First-principles data

[rev-vdW-DF2] Sc₃Zr (No. 221): formation energy = 0.0 eV/atom
[RPA@r2SCAN] Hf₄ZrTiSn₂ (No. 139): formation energy = -0.3 eV/atom
[r2SCAN] La2S2Te (P-3m1): formation energy = -2.4 eV/atom
[PBEsol] GaAl₅N₅As (No. 8): formation energy = -1.0 eV/atom